Calculated properties

compound & space group & case & theory & remark & result \\
\hline
beta-Si3N4 & P63/m & substitutional oxygen impurity at the nitrogen site adjacent to a substitutional phosphorus impurity at the silicon site, charge state -1, total spin 1/2, N site with CN = 3 (avg. N–Si 1.73 Å), point group ≈ C1 & hybrid DFT (HSE06) & this charge is never the stable one & net spin on all the N atoms 0.32 electrons; net spin on all the O atoms 0.00 electrons; net spin on all the P atoms 0.58 electrons; net spin on all the Si atoms 0.11 electrons \\
sinoite (Si2N2O) & - & silicon vacancy, q = -1, S = 1/2, approximately C1 symmetry & r2SCAN on HSE06 geometries & this charge is never the stable one & net spin on all the N atoms 0.89 electrons; net spin on all the O atoms 0.11 electrons; net spin on all the Si atoms 0.01 electrons \\